N vacancy near the interface of a SiO2 layer on top of Si3N4, a-Si3N4 side, 4.6 Å from interface 1, site with 3 Si nearest neighbors | HSE06 hybrid DFT (remark: one site in one model; the glass itself may hold the carrier; not converged with the cell's size; this method missed its lab check; includes rebonding) | vertical trap level E_T − E_V(a-Si3N4) for charge +2 → +1 2.07 eV | lattice relaxation energy following the vertical +2 → +1 transition 1.80 eV | ΔQ (+2/+1) 2.9 amu^½ Å